DFT results

AMSET, without screening, in r2SCAN+U with spin-orbit coupling gives monoclinic mercurous tungstate (C2/c) (temperature: 900, carriers: holes, doping: 19) a mobility of holes at 900 K by AMSET of 2 cm²/(V s), a Seebeck coefficient with 10¹⁹ holes per cm³ at 900 K by AMSET of 486 μV/K and a peak power factor with holes at 900 K by AMSET of 3.1 μW/(cm K²).

AMSET without the carriers' screening of phonons (r2SCAN's bands fitted to HSE06's, with spin-orbit coupling) predicts that tetragonal LaAgOTe (P4/nmm) has a mobility of holes at 900 K by AMSET of 7 cm²/(V s), a peak power factor with holes at 900 K by AMSET of 5.4 μW/(cm K²), a Seebeck coefficient with 10¹⁹ holes per cm³ at 900 K by AMSET of 391 μV/K, a peak figure of merit with holes at 900 K for an assumed lattice of 0.32, a mobility of holes at 900 K by AMSET along the second-best axis of 9 cm²/(V s) and a rate at which polar phonons scatter holes in the pure crystal at 900 K of 380.6 per ps.

AMSET without the carriers' screening of phonons (r2SCAN's bands fitted to HSE06's, with spin-orbit coupling) gives rhombohedral MgZnTeSe (R3m) a mobility of holes at 900 K by AMSET of 16 cm²/(V s), a peak power factor with holes at 900 K by AMSET of 6.6 μW/(cm K²), a Seebeck coefficient with 10¹⁹ holes per cm³ at 900 K by AMSET of 378 μV/K, a peak figure of merit with holes at 900 K for an assumed lattice of 0.47, a mobility of holes at 900 K by AMSET along the second-best axis of 23 cm²/(V s) and a rate at which polar phonons scatter holes in the pure crystal at 900 K of 200.7 per ps.

AMSET without the carriers' screening of phonons (r2SCAN's bands fitted to HSE06's, with spin-orbit coupling) gives CsSnSe3 (P-1) a mobility of holes at 900 K by AMSET of 1 cm²/(V s), a peak power factor with holes at 900 K by AMSET of 1.9 μW/(cm K²), a Seebeck coefficient with 10¹⁹ holes per cm³ at 900 K by AMSET of 566 μV/K, a peak figure of merit with holes at 900 K for an assumed lattice of 0.16, a mobility of holes at 900 K by AMSET along the second-best axis of 1 cm²/(V s) and a rate at which polar phonons scatter holes in the pure crystal at 900 K of 1019.5 per ps.

AMSET without the carriers' screening of phonons (r2SCAN's bands fitted to HSE06's, with spin-orbit coupling) predicts that monoclinic Ba3P14 (P21/c) has a mobility of holes at 900 K by AMSET of 0.0 cm²/(V s), a peak power factor with holes at 900 K by AMSET of 1.3 μW/(cm K²), a Seebeck coefficient with 10¹⁹ holes per cm³ at 900 K by AMSET of 564 μV/K, a peak figure of merit with holes at 900 K for an assumed lattice of 0.11, a mobility of holes at 900 K by AMSET along the second-best axis of 0.0 cm²/(V s) and a rate at which polar phonons scatter holes in the pure crystal at 900 K of 958.7 per ps.

AMSET without the carriers' screening of phonons (r2SCAN's bands fitted to HSE06's, with spin-orbit coupling) predicts that HgBe2Se3 (Cc) has a mobility of holes at 900 K by AMSET of 5 cm²/(V s), a peak power factor with holes at 900 K by AMSET of 8.1 μW/(cm K²), a Seebeck coefficient with 10¹⁹ holes per cm³ at 900 K by AMSET of 470 μV/K, a peak figure of merit with holes at 900 K for an assumed lattice of 0.53, a mobility of holes at 900 K by AMSET along the second-best axis of 4 cm²/(V s) and a rate at which polar phonons scatter holes in the pure crystal at 900 K of 351.2 per ps.

AMSET without the carriers' screening of phonons (r2SCAN's bands fitted to HSE06's, with spin-orbit coupling) predicts that orthorhombic LiCaN (Pnma) has a mobility of holes at 900 K by AMSET of 0.0 cm²/(V s), a peak power factor with holes at 900 K by AMSET of 3.2 μW/(cm K²), a Seebeck coefficient with 10¹⁹ holes per cm³ at 900 K by AMSET of 644 μV/K, a peak figure of merit with holes at 900 K for an assumed lattice of 0.27, a mobility of holes at 900 K by AMSET along the second-best axis of 0.0 cm²/(V s) and a rate at which polar phonons scatter holes in the pure crystal at 900 K of 771.6 per ps.

AMSET without the carriers' screening of phonons (r2SCAN's bands fitted to HSE06's, with spin-orbit coupling) predicts that tetragonal AgZn2InS4 (I-4) (temperature: 900, bands: hse06, carriers: holes, doping: 19) has a mobility of holes at 900 K by AMSET of 4 cm²/(V s), a mobility of holes at 900 K by AMSET along the second-best axis of 4 cm²/(V s), a share of polar phonons in the pure crystal's scattering of holes at 900 K of 93 %, a rate at which polar phonons scatter holes in the pure crystal at 900 K of 356.0 per ps, a mobility with 10¹⁹ holes per cm³ at 900 K by AMSET of 4 cm²/(V s) and a conductivity with 10¹⁹ holes per cm³ at 900 K by AMSET of 6 S/cm.

AMSET without the carriers' screening of phonons (r2SCAN's bands fitted to HSE06's, with spin-orbit coupling) gives In2TeSe2 (I41md) a mobility of holes at 900 K by AMSET of 2 cm²/(V s), a peak power factor with holes at 900 K by AMSET of 1.6 μW/(cm K²), a Seebeck coefficient with 10¹⁹ holes per cm³ at 900 K by AMSET of 447 μV/K, a peak figure of merit with holes at 900 K for an assumed lattice of 0.14, a mobility of holes at 900 K by AMSET along the second-best axis of 2 cm²/(V s) and a rate at which polar phonons scatter holes in the pure crystal at 900 K of 422.5 per ps.

AMSET without the carriers' screening of phonons (r2SCAN's bands fitted to HSE06's, with spin-orbit coupling) gives ZrCuSiAs-type LaZnAsO a mobility of holes at 900 K by AMSET of 8 cm²/(V s), a peak power factor with holes at 900 K by AMSET of 15.1 μW/(cm K²), a Seebeck coefficient with 10¹⁹ holes per cm³ at 900 K by AMSET of 460 μV/K, a peak figure of merit with holes at 900 K for an assumed lattice of 0.71, a mobility of holes at 900 K by AMSET along the second-best axis of 11 cm²/(V s) and a rate at which polar phonons scatter holes in the pure crystal at 900 K of 331.2 per ps.

AMSET without the carriers' screening of phonons (r2SCAN's bands fitted to HSE06's, with spin-orbit coupling) predicts that rhombohedral Cd5Te4S (R3m) has a mobility of holes at 900 K by AMSET of 15 cm²/(V s), a peak power factor with holes at 900 K by AMSET of 8.1 μW/(cm K²), a Seebeck coefficient with 10¹⁹ holes per cm³ at 900 K by AMSET of 347 μV/K, a peak figure of merit with holes at 900 K for an assumed lattice of 0.37, a mobility of holes at 900 K by AMSET along the second-best axis of 22 cm²/(V s) and a rate at which polar phonons scatter holes in the pure crystal at 900 K of 176.6 per ps.

AMSET without the carriers' screening of phonons (r2SCAN's bands fitted to HSE06's, with spin-orbit coupling) gives cubic Mg3CdS4 (P-43m) a mobility of holes at 900 K by AMSET of 2 cm²/(V s), a peak power factor with holes at 900 K by AMSET of 9.4 μW/(cm K²), a Seebeck coefficient with 10¹⁹ holes per cm³ at 900 K by AMSET of 611 μV/K, a peak figure of merit with holes at 900 K for an assumed lattice of 0.66, a mobility of holes at 900 K by AMSET along the second-best axis of 2 cm²/(V s) and a rate at which polar phonons scatter holes in the pure crystal at 900 K of 596.5 per ps.

AMSET without the carriers' screening of phonons (r2SCAN's bands fitted to HSE06's, with spin-orbit coupling) gives Zn2PBr (I-42d) a mobility of holes at 900 K by AMSET of 2 cm²/(V s), a peak power factor with holes at 900 K by AMSET of 5.5 μW/(cm K²), a Seebeck coefficient with 10¹⁹ holes per cm³ at 900 K by AMSET of 559 μV/K, a peak figure of merit with holes at 900 K for an assumed lattice of 0.43, a mobility of holes at 900 K by AMSET along the second-best axis of 2 cm²/(V s) and a rate at which polar phonons scatter holes in the pure crystal at 900 K of 768.2 per ps.

AMSET without the carriers' screening of phonons (r2SCAN's bands fitted to HSE06's, with spin-orbit coupling) predicts that NbI2Cl2 (Immm) has a mobility of holes at 900 K by AMSET of 0.0 cm²/(V s), a peak power factor with holes at 900 K by AMSET of 2.5 μW/(cm K²), a Seebeck coefficient with 10¹⁹ holes per cm³ at 900 K by AMSET of 622 μV/K, a peak figure of merit with holes at 900 K for an assumed lattice of 0.21, a mobility of holes at 900 K by AMSET along the second-best axis of 0.0 cm²/(V s) and a rate at which polar phonons scatter holes in the pure crystal at 900 K of 720.9 per ps.

AMSET without the carriers' screening of phonons (r2SCAN's bands fitted to HSE06's, with spin-orbit coupling) predicts that rhombohedral lead metagermanate (R-3) has a mobility of holes at 900 K by AMSET of 4 cm²/(V s), a peak power factor with holes at 900 K by AMSET of 5.7 μW/(cm K²), a Seebeck coefficient with 10¹⁹ holes per cm³ at 900 K by AMSET of 405 μV/K, a peak figure of merit with holes at 900 K for an assumed lattice of 0.29, a mobility of holes at 900 K by AMSET along the second-best axis of 4 cm²/(V s) and a rate at which polar phonons scatter holes in the pure crystal at 900 K of 448.9 per ps.

AMSET without the carriers' screening of phonons (r2SCAN's bands fitted to HSE06's, with spin-orbit coupling) gives orthorhombic magnesium silicon nitride (temperature: 900, bands: hse06, carriers: holes, doping: 19) a mobility of holes at 900 K by AMSET of 2 cm²/(V s), a mobility of holes at 900 K by AMSET along the second-best axis of 1 cm²/(V s), a share of polar phonons in the pure crystal's scattering of holes at 900 K of 87 %, a rate at which polar phonons scatter holes in the pure crystal at 900 K of 378.2 per ps, a mobility with 10¹⁹ holes per cm³ at 900 K by AMSET of 2 cm²/(V s) and a conductivity with 10¹⁹ holes per cm³ at 900 K by AMSET of 3 S/cm.